HSE06 predicts that the (100) surface of RbSrSb (P4/nmm) (14.0 Å film) has a surface energy γ of 0.38 J m⁻².
HSE06 gives a (110)-oriented surface of rhodium nickel germanide (Rh2NiGe) (Fm-3m) (8.3-Å-thick slab) an E_vac − EF of 4.63 eV.
r2SCAN gives the Cr-Co-Ni compound Cr2Co3Ni3 (Pmmm) a mean density of states in a window of roughly ±0.4 eV centred on EF of 1.190 states/eV per atom, a spin polarization near EF of 23.85 % and a largest on-site spin moment of 2.204 Bohr magnetons.
AM05 predicts that a neutral indium monovacancy (VIn) (site 3 of 8) in In8P3As2Sb3 (Cm) (48-atom simulation cell) (remark: doubtful: the moment doesn't fit the electron count, so bands are partly filled on this k-mesh) has a net spin magnetic moment per cell of 0.557 Bohr magnetons and a largest on-site spin moment of 0.063 Bohr magnetons.
rMS-RPBEl gives a (110)-oriented surface of FeAl (iron monoaluminide) (Imma) (9.6-Å-thick slab) an E_vac − EF of 4.18 eV.
BEEF-vdW predicts that the La-Au-Sn compound La5AuSn2 (Pbam) has a mean density of states in a window of roughly ±0.4 eV centred on EF of 1.134 states/eV per atom.
HSE06 predicts that a (11-20)-oriented surface of rubidium lithium ruthenium fluoride (RbLiRuF6) (P312) (5.3-Å-thick slab) (remark: doubtful: the run may have ended in a false, metastable or unconverged electronic or spin state) has a calculated energy gap of 2.58 eV.
PBEsol predicts that a (110)-oriented surface of Nb-Au compound Nb2Au3 (I4/mmm) (6.1-Å-thick slab) has an average nearest-neighbour interatomic distance of 2.790 Å, a distance between the top and bottom atomic planes of the slab of 4.143 Å and a shortest interatomic distance of 2.752 Å.
r²SCAN+D3(BJ)-ATM+SOC gives a (11-20)-oriented surface of tantalum aluminum carbide (Ta2AlC) (R3m) (7.7-Å-thick slab) an E_vac − EF of 3.74 eV.
r2SCAN predicts that Ruddlesden-Popper Sr3Fe2O6 (remark: not the ground state) has a volume per atom of 13.8 Å³ per atom.
AK13 predicts that CoSbP (P21/c) (remark: doubtful: the gap is so narrow that the bands may be inverted) has a directionally averaged hole effective mass (harmonic mean) of 0.391 m0.
HSE06 predicts that mercury on the aluminum site (HgAl) in Mg-Zr-Rh-Al compound MgZrRhAl (F-43m) (1 out of 8) has a calculated largest eigenvalue gap in the neighborhood of the Fermi level of 0.784 eV and a calculated E_gap (HOMO-LUMO) of 0.000 eV.
r²SCAN+rVV10 gives a 2D sheet of ordered Sn0.5Ge0.5Se (P2_1/m) (1-layer slab) an average nearest-neighbour interatomic distance of 2.595 Å, a vertical distance between the top and bottom atoms of 2.987 Å, a unit-cell parameter a of 3.988 Å and a b-axis length of 9.009 Å.
MS1 gives rhenium on the aluminum site (ReAl) in A15 triniobium aluminide (Pm-3n) (1 out of 8) a mean density of states in a window of roughly ±0.4 eV centred on EF of 1.087 states/eV per atom.
HSE06 gives the (11-20) surface of CoNiCu2 (P-6m2) (6.2 Å film) (remark: doubtful: it includes the strain energy of another functional's geometry) a surface energy γ of 1.42 J m⁻².
MS0 gives platinum boride (Pt3B2) (R-3c) a mean density of states in a window of roughly ±0.4 eV centred on EF of 0.149 states/eV per atom.
HSE06 gives rhodium on the silicon site (RhSi) in ZrSiO4 (zirconium silicate) (I4_1/amd) (1 out of 6) a calculated E_gap (HOMO-LUMO) of 2.526 eV, a net spin magnetic moment per cell of 1 Bohr magnetons and a largest on-site spin moment of 0.506 Bohr magnetons.
HSE12s gives a (001)-oriented surface of Mo-Co compound MoCo8 (I4/mmm) (3.5-Å-thick slab) (remark: doubtful) an E_vac − EF of 3.80 eV.
r2SCAN predicts that the Co-Rh-Cu-Al compound CoRh3Cu4Al8 (Imm2) has an average nearest-neighbor distance around Co (CN = 14) of 2.716 Å.
r2SCAN gives Ru substituting for Ir in Ba2IrGaN (P4/mmm) (1 in 6) a mean density of states in a window of roughly ±0.4 eV centred on EF of 0.582 states/eV per atom.
PBEsol predicts that Hg2Zn2SeTe3 (P3m1) has a C44 of 14.88 GPa, a Poisson's ratio from the Hill-averaged bulk and shear moduli of 0.335, a speed of sound (longitudinal, polycrystalline) of 3.191 km s⁻¹, a vt (polycrystal) of 1.589 km s⁻¹ and a Debye temperature from elastic constants of 171.3 K.
HSE06 predicts that tin on the indium site (SnIn) in mercury indium lead chloride (HgIn2PbCl4) (C2/m) (1 out of 6) has a calculated largest eigenvalue gap in the neighborhood of the Fermi level of 1.260 eV and a calculated E_gap (HOMO-LUMO) of 0.000 eV.
r2SCAN predicts that a neutral gold antisite on the copper site (AuCu) in Pd-Au-Cu compound Pd2Au3Cu (C2/m) (36-atom simulation cell) has an avg. 1NN radial relaxation around the defect (+ outward, − inward) of 0.048 Å and a greatest distance moved by any host atom of 0.095 Å.
r2SCAN gives a (100)-oriented surface of Sr-Au-Zn compound SrAu2Zn2 (P4/nmm) (9.0-Å-thick slab) an average nearest-neighbour interatomic distance of 2.714 Å, a distance between the top and bottom atomic planes of the slab of 7.050 Å and a shortest interatomic distance of 2.515 Å.
r2SCAN predicts that a (100)-oriented surface of francium gallium phosphide (FrGaP) (Immm) (3.9-Å-thick slab) has an electron affinity of 1.89 eV.
PBEsol predicts that the (110) surface of YSc4Pd5 (P4/mmm) (9.4 Å film) has a surface energy γ of 1.25 J m⁻².
PBEsol predicts that a neutral gold monovacancy (VAu) in Ca-Mg-Au compound Ca3Mg2Au3 (P6_3/mcm) (32-atom simulation cell) has a mean density of states in a window of roughly ±0.4 eV centred on EF of 0.562 states/eV per atom.
r²SCANh gives CuAgHgSiSe2Te2 (Aem2) a calculated energy gap of 1.20 eV.
PBEsol gives zinc on the cadmium site (ZnCd) in a sheet of CdBr2 (cadmium bromide) (1 out of 12) a valence band maximum below the vacuum level of 7.16 eV.
WC gives zinc on the silver site (ZnAg) (site 1 of 3) in strontium silver arsenide (SrAg6As2) (P4/mmm) (1 out of 24) (remark: doubtful: it includes the strain energy of another functional's geometry) an energy of substitution of -0.19 eV.
r²SCAN+D3(BJ) predicts that a (11-20)-oriented surface of rubidium scandium mercury bromide (RbScHgBr6) (P312) (10.6-Å-thick slab) has a calculated Eg^dir of 2.424 eV.
PBEsol gives the Sr-Mg-Ag compound SrMg4Ag2 (P4_2/mnm) a B0 of 44 GPa.